At the rev-vdW-DF2 level, the reaction MoH2(Cp)* → MoH(Cp)* + H* on Mo(321) (remark: this method puts whole depositions too far uphill) shows a reaction energy with each species adsorbed separately of -0.13 eV.

According to HSE06 hybrid DFT, N_i in zinc-blende GeSi (ordered model, q = -1) (remark: from a small supercell, whose images affect the defect strongly) has a N–Ge distance (2nd to 3rd nearest Ge atoms) of 3.19 Å and a radial force constant kr between N and each of the 2nd to 3rd closest neighbouring Ge atoms of 0.8 eV/Å².

According to scalar-relativistic Hartree-Fock, a neutral Zr atom interacting with a neutral Cd atom in vacuum (lowest unrestricted SCF solution located) (remark: unlike r2SCAN's) has a number of spin-up minus spin-down electrons with the atoms 0.4 Å apart of 4 and a number of spin-up minus spin-down electrons with the atoms 0.45 Å apart of 4.

At the ωB97M-V//ωB97X-D3(BJ) level, the gas-phase dissociative ionization e⁻ + IrCp(CO)(SMe2) → IrCp(CO)⁺ + Me2S + 2 e⁻ (remark: not checked against measurements) shows a thermochemical threshold Eth(0 K) of 8.98 eV.

At the PBE0-D3(BJ)//ωB97X-D3(BJ) level, the gas-phase dissociative electron attachment e⁻ + Mg(OEt) → Mg + OEt⁻ (remark: not checked against measurements) shows a thermochemical threshold Eth(0 K) of 0.91 eV.

At the HSE06 hybrid DFT level, interstitial B in alpha-quartz SiO2 (space group P3221) (in its lowest form at each charge) (remark: a doubtful state; energies and stresses disagree on it; not checked against measurements) shows a defect relaxation volume in charge state +3 at EF = E_VBM of -12.3 Å3 and a relaxation volume ΔV_rel of the +3 charge state, Fermi energy at the conduction band edge of 38.2 Å3.

According to r²SCAN ΔSCF, the H_i–Cl_O complex in baddeleyite (ZrO2) (charge 0, on the O site with 3 Zr at 2.05 to 2.16 Å, atom: O with 4 Zr at 2.05 to 2.29 Å, 4.2 Å from the defect) (remark: such values missed their lab check) has an O 1s core-level shift relative to the same site in the perfect crystal of 0.31 eV, an O 1s binding energy minus its site-averaged value in the defect-free lattice of 0.53 eV, an O 1s BE shift due to initial-state effects, relative to the same lattice site in the pristine bulk of 0.29 eV and a final-state relaxation contribution to the O 1s BE shift from the perfect-lattice value at the same site of 0.02 eV.

At the GGA-PBEsol level, polar Pca2₁ ZrO2 with cation-site fractions of 9.38% Al and 9.38% V (mechanically free, single Zr26Al3V3O64 SQS, monodomain, long axis as 1, polarization as 3, sign of P taken from the fluorite reference) (remark: not checked against measurements; functionals disagree widely) shows a piezoelectric strain coefficient d33,f of a laterally clamped film, along c of -0.43 pm/V.

At the a collision-limit estimate on PBE0-D3(BJ) level, the gas-phase reaction Mg(vinyl)2 → Mg(vinyl) + vinyl (remark: not checked against measurements) shows a log10(k∞,max/s⁻¹) at 200 °C of -12.8, a log10(k∞,max/s⁻¹) at 300 °C of -7.4 and a log10(k∞,max/s⁻¹) at 400 °C of -3.6.

At the r²SCAN+rVV10 level, the reaction Al* + 3 F* + 2 HCOOH(g) → Al vacancy + AlF(HCOO)2(g) + 2 HF(g) at a top Al atom (originally bonded to 3 O and 3 F) on fluorinated α-Al2O3(0001), with 15.3 F per nm² (1.37 nm² cell) (remark: this method missed its lab check on which materials etch) shows a net reaction energy per atom removed of 4.62 eV.

At the GGA-PBEsol level, the band of the antisymmetric Si-N stretch of N bonded to two C and Si (one mode per cell) at the reacting site after the step N-H* + SiMe2(NMe2)2 → N-SiMe(NMe2)2* + CH4 on β-Si3N4(0001) with 6.0 NH2 and 6.0 NH per nm² (1.5 nm² cell) (remark: the product may have lower forms) shows an average interatomic distance in the bonds that stretch of 1.744 Å.

At the r²SCAN+rVV10 level, In-doped wurtzite Al0.75Sc0.25N with In on 16.7% of cation sites (zero pressure, one Al28Sc12In8N48 SQS) shows an effective coordination number of Al of 4.0, a mean bond length at Al sites of 1.909 Å, an effective coordination number of In of 4.0, a mean bond length at In sites of 2.130 Å, an effective coordination number of Sc of 4.0 and a mean bond length at Sc sites of 2.083 Å.

At the r²SCAN+rVV10 level, CH2F2 adsorbed on silicon (100)-(2×1) with one OH and one H on every dimer, the OH groups lined up on the same side of the row (undissociated, 0.85 molecules/nm²) shows a d_min(H···F) for O-H···F hydrogen bonds donated by the surface of 1.98 Å, a largest Δr(C–F) upon adsorption of 0.013 Å and a largest Δr(C–H) upon adsorption of -0.005 Å.

At the ωB97X-D3(BJ) level, gaseous CF3CH2I (name: 1,1,1-trifluoro-2-iodoethane) shows a Hirshfeld charge q(F) per atom of -0.08 e, a partial charge (Hirshfeld) of the C not bound to any H of 0.20 e, a stockholder (Hirshfeld) charge on the CH2 group of 0.02 e and a Hirshfeld charge of the iodine atom of 0.03 e.

According to ωB97M-V/SMD//B3LYP-D4, the aqueous oxidation of the Si-H bond of SiH3-H by peracetic acid (3 further explicit waters, etchant at 1 mol/L, one-step oxidation) (remark: this method missed its lab check) has a ΔGRC relative to isolated reactants (T = 25 °C) of 22.3 kJ mol⁻¹, a Gibbs energy of the transition state relative to the separated reactants (Si-O forms, H-O forms, Si-H breaks, O-O breaks and H transfer, 25 °C) of 136.9 kJ/mol and a ΔGPC relative to isolated reactants (T = 25 °C) of -398.4 kJ mol⁻¹.

According to r²SCAN+rVV10, the reaction Ru(dmbd)(CO)2* + H2 → RuH(CO)2(dmbd·H)* (and then RuC8H12O2 leaves to the gas) on TiO2 (amorphous, 4.1 OH/nm²) with the adsorbate from Ru(dmbd)(CO)3 → Ru(dmbd)(CO)2* + CO (supercell area of 1.46 nm²) (remark: one patch of a glass that a learned potential made) has a d_H-C (new bond, product state) of 1.15 Å and a d_Ru-H (new bond, product state) of 1.62 Å.

According to r²SCAN+rVV10, the band of the Ge-H stretch of GeH bonded to three Ge (5 modes per cell) at the reacting site before the step Ge-H* + Hf(NEtMe)4 → Ge-Hf(NEtMe)3* + HNEtMe on Ge(100)-(2×1), with one H on each dimer atom (1.3 nm² cell) has a harmonic frequency ω of the band's lowest-frequency mode of 2053 cm-1, an upper end of the band's harmonic frequency range of 2065 cm-1, a harmonic wavenumber ν̃ probed by a surface-normal electric field of 2065 cm-1 and a harmonic vibrational frequency (E ∥ surface) of 2055 cm-1.

According to r2SCAN meta-GGA, hydrogen interstitial (H_i) in a-In-Ga-Zn-O with In:Ga:Zn = 10:1:1 (177-atom supercell, sample 5, EF at the CBM, referenced to ½H2) (remark: a learned potential made the glass; not checked against measurements) has a formation energy at the most stable site in charge state +1 of -1.71 eV and a most-stable-site formation energy (charge -1, only hydridic H counted at -1) of 1.17 eV.

According to rev-vdW-DF2, the reaction cyclo[CH(SiCl)CHCHCHCH]* → cyclo[CH(Si)CHCHCHCH]* + Cl* on Si-terminated C49-TiSi2(021) (axes a < c < b) (remark: not checked against measurements) has a reaction energy with each species adsorbed separately of -0.35 eV.

At the r²SCAN + T-matrix and Boltzmann transport level, Al_B in cubic BAs (charge state 0, 1×10²⁰ defects per cm³) (remark: this method missed its lab check) shows an average inverse relaxation time for phonon-defect scattering at 1.5 THz (mass term only) of 0.011 ns⁻¹, an average inverse relaxation time for phonon-defect scattering at 2 THz (mass term only) of 0.036 ns⁻¹, an average inverse relaxation time for phonon-defect scattering at 3 THz (mass term only) of 0.23 ns⁻¹, an average inverse relaxation time for phonon-defect scattering at 4 THz (mass term only) of 1.2 ns⁻¹, an average inverse relaxation time for phonon-defect scattering at 6 THz (mass term only) of 2.8 ns⁻¹ and an average inverse relaxation time for phonon-defect scattering at 8 THz (mass term only) of 0.69 ns⁻¹.

At the r2SCAN meta-GGA level, the H_i–Va_Sn complex in alpha-SnO (space group P4/nmm) (charge -1, atom: O with 1 H at 0.97 Å and 3 Sn at 2.29 to 2.34 Å, 1.0 Å from the defect) shows a ground-state q_Bader(O) of -1.35 e and an O Bader charge variation ΔQ with respect to the perfect lattice of -0.03 e.

At the transition-state theory on rev-vdW-DF2//r²SCAN+rVV10 level, tricarbonyl(trimethylenemethane)ruthenium adsorbed on a full inhibitor layer of butanal (bound by butanal → C4H7O* + ½ H2; 3.8 per nm²) on bare Ru(0001) surface (cell footprint 1.57 nm², gas pressure set to 10 Pa) (remark: not checked against measurements; with estimated vibrations) shows a lg θeq for molecular adsorption at 250 °C, with no reactions considered of -9.4.

According to HSE06 on r²SCAN geometries, an In atom (bonded to 6 O at 2.12 to 2.26 Å) in amorphous InGaZnO4 (cooled at 3 K/ps) (defect-free, quenched sample 1) (remark: such values missed their lab check, which had only other elements; a learned potential made the glass) has a C_Q(¹¹⁵In) of -147 MHz.

At the ωB97M-V/SMD//B3LYP-D4 level, the oxidation of the Si-Si linkage in Si(OH)3-SiH3 (a molecular model of silicon) in aqueous media with H2O2 as the oxidant (stepwise oxidation mechanism, 3 additional explicit waters, etchant concentration 1 mol/L) (remark: this method missed its lab check) shows a ΔGRC relative to isolated reactants (T = 25 °C) of 20.8 kJ mol⁻¹, a relative Gibbs energy of intermediate 1 (adduct, 25 °C, separated reactants = 0) of 73.1 kJ mol⁻¹, a ΔG(separated reactants → adduct Int2) at 25 °C of 55.9 kJ mol⁻¹, a Gibbs energy of the third transition state relative to the separated reactants (Si-O forms, Si-Si breaks, O-O breaks and 2 H transfers, 25 °C) of 104.3 kJ/mol and a ΔGPC relative to isolated reactants (T = 25 °C) of -535.2 kJ mol⁻¹.

According to r²SCAN+rVV10, the reaction [C2H5O]* + HfCl4 → Cl* + [C2H5O]HfCl3 at a full inhibitor layer of ethanol (bound by EtOH → C2H5O* + ½ H2; 6.7 per nm²) on clean (100)-oriented TiN surface (supercell area of 1.78 nm²) (remark: not checked against measurements; in the adsorbed product the ligand only bridges to the surface) has a reaction energy to the adsorbed products, relative to the separated reactants of 0.46 eV.

At the HSE06 hybrid DFT level, Ir_i in 4H-SiC (ground-state structure at each charge state q) (remark: a charge isn't stable at this strain; not checked against measurements) shows a defect level E(0/-1) − Ev, (001) biaxial strain of -2% of 1.332 eV.

At the r2SCAN meta-GGA level, an ordered alloy with Y on 1 of 2 Al sites in AlN (space group P63mc) (wurtzite-type, uncharged AlYN2 cell in space group P3m1 with full (0001) monolayers of Y, [0001] tensile loading with all other stresses relaxed to zero) shows a volume strain εV in tension at ε = 1% of 0.2 %, a volume strain εV in tension at ε = 2.5% of 0.7 %, a volume strain εV in tension at ε = 5% of 1.5 %, a volume strain εV in tension at ε = 7.5% of 2.5 %, a volume strain εV in tension at ε = 10% of 3.7 % and a volume strain εV in tension at ε = 12.5% of 5.2 %.

According to ωB97M-V//ωB97X-D3(BJ), the gas-phase dissociative ionization e⁻ + ZnMeI → ZnMe⁺ + I + 2 e⁻ (remark: not checked against measurements) has a thermochemical threshold Eth(0 K) of 10.67 eV.

At the GGA-PBEsol level, Gd,Ge-codoped polar orthorhombic (Pca2_1) ZrO2 with Gd on 6.25% and Ge on 3.12% of the cation sites and compensating vacancies on 1.56% of the O sites (zero stress, single Zr29Gd2GeO63 SQS cell, homogeneous polarization switching with polar and spacer layers interchanged) (remark: not checked against measurements) shows a polarization switching barrier of 29.8 meV per formula unit, an end-point energy difference of the switching path (final minus initial) at fixed dopant arrangement of 21.5 meV per formula unit and a Ps = ΔP/2 along the c axis of 45.9 μC/cm².

According to harmonic transition-state theory on rev-vdW-DF2, RhCl(PF3)2(a) + AlH3(a) → Rh(PF3)2(a) + AlH3Cl(a) on a Rh(111) surface (remark: this method missed its lab check on barriers) has a log10 of the forward reaction rate per site in s⁻¹ at unit coverages and 200 °C of 9.1, a log10 of the forward reaction rate per site in s⁻¹ at unit coverages and 300 °C of 9.7, a log10 of the forward reaction rate per site in s⁻¹ at unit coverages and 400 °C of 10.1 and a log10 of the reverse rate coefficient in s⁻¹ per surface site at 300 °C, for unit coverages of the reacting species of 3.0.

According to HSE06-D3(BJ)//r²SCAN+rVV10, the reaction Y(CH3)2* + F* → Y vacancy + YF(CH3)2(g) at a top Y atom (originally bonded to 3 O and 3 F) on fluorinated bixbyite Y2O3(111), with 3.1 F per nm² (1.94 nm² cell) (remark: not checked against measurements; a state may be metastable) has a desorption energy of the etching product of 8.03 eV.

According to CCSD(T)//PBE0-D3(BJ), the gas-phase reaction CuCp(PH3) → CuCp + PH3 has a bond strength as the dissociation enthalpy at T = 298 K of 184.1 kJ mol⁻¹.